With HSE03, we obtain for GaAl3B2AsP5 in Cm a calculated band gap E<sub>g</sub> of 1.29 eV.